When CH3I* → CH3* + I* on Ru(0001) is calculated with optB88-vdW//rev-vdW-DF2 (remark: the same calculation in rev-vdW-DF2 missed its lab check), the barrier height from the adsorbed reactant to the transition state is 0.38 eV and the transition-state energy relative to the gas-phase reactant is -0.87 eV.
We ran RPBE//rev-vdW-DF2 on CH3NHC* → CH3NC* + H* on Mo(110) and found that its barrier height from the adsorbed reactant to the transition state is 1.07 eV.
When CO* → C* + O* on C-precovered Rh(111) (4.0 C atoms/nm²) (cell cross-section 1.01 nm^2) is calculated with RPBE//rev-vdW-DF2 (remark: the layer rearranges into a higher form than its reference, and a lower one may exist), the barrier height from the adsorbed reactant to the transition state is 3.60 eV, the reverse barrier referenced to the products adsorbed separately is 1.60 eV, the transition-state energy relative to the gas-phase reactant is 2.18 eV and the transition-state destabilisation relative to the clean surface, both energies referenced to the gas (positive = less stable) is 0.72 eV.
We ran optB88-vdW//rev-vdW-DF2 on the surface reaction chd(ads) → cyclo[CH2CHCHCHCHCH](ads) + H(ads) on Ir(111) (chd: 1,3-cyclohexadiene) (remark: the same calculation in rev-vdW-DF2 missed its lab check) and found that its barrier height from the adsorbed reactant to the transition state is 0.53 eV and its transition-state energy relative to the gas-phase reactant is -1.85 eV.
When the reaction cyclo[CH(SiI)CHCHCHCH]* → (Cp)* + SiI* on Si-terminated tetragonal MoSi2(112) is calculated with r2SCAN+rVV10//rev-vdW-DF2 (remark: the same calculation in rev-vdW-DF2 missed its lab check), the barrier height from the adsorbed reactant to the transition state is 1.04 eV.